DFT results

Crystal; Space group; Theory; Bulk modulus [GPa]
La4Ga4O4Se3S5; Pm, monoclinic; HSE; 79